DFT results

Crystal  Case  Functional  Remark  Energy of dissociation at 0 K [eV]
reaction SeHBr⁺(g) → SeH⁺(g) + Br(g)  -  ωB97M-V//ωB97X-D3(BJ)  not checked against measurements  2.52
the gas-phase dissociation SnMeI2⁻ → SnMeI + I⁻  -  ωB97M-V//ωB97X-D3(BJ)  not checked against measurements  1.67
SnCl₃(NCO)⁻(g) → SnCl₂(NCO)⁻(g) + Cl(g)  -  ωB97M-V//ωB97X-D3(BJ)  not checked against measurements  1.92
the gas-phase dissociation MgCl(OMe)⁻ → MgCl⁻ + OCH3  -  ωB97M-V//ωB97X-D3(BJ)  not checked against measurements  2.99
the gas-phase dissociation SiMe2(OiPr)⁺ → SiMe(OiPr) + CH3⁺  -  ωB97M-V//ωB97X-D3(BJ)  not checked against measurements  6.13
gas-phase dissociation tBuNH2⁺ → (CH3)2CNH2⁺ + CH3  parent molecule: tert-butylamine  ωB97M-V//ωB97X-D3(BJ)  not checked against measurements  0.12
gas-phase dissociation SnMe3(NSi2H6)⁺ → SnMe3⁺ + NSi2H6  -  ωB97M-V//ωB97X-D3(BJ)  not checked against measurements  1.75
the gas-phase dissociation MoCp(allyl)(CO)2⁺ → Mo(allyl)(CO)2 + Cp⁺  -  ωB97M-V//ωB97X-D3(BJ)  not checked against measurements; a ground state's spin is unsure  6.52
the gas-phase dissociation SnH2Me2⁺ → SnHMe2 + H⁺  -  ωB97M-V//ωB97X-D3(BJ)  not checked against measurements  7.54
gas-phase unimolecular decomposition of the Pt(CO)₂(PH₃) cation to the Pt(CO)(PH₃) cation and neutral CO  -  ωB97M-V//ωB97X-D3(BJ)  not checked against measurements  1.06
gas-phase dissociation Mo(NtBu)2F2⁻ → Mo(NtBu)2F + F⁻  -  ωB97M-V//ωB97X-D3(BJ)  not checked against measurements  3.33
unimolecular dissociation pathway Ru(OH)₃⁻ → OH⁻ + Ru(OH)₂ in vacuum  -  ωB97M-V//ωB97X-D3(BJ)  not checked against measurements; a ground state's spin is unsure  2.70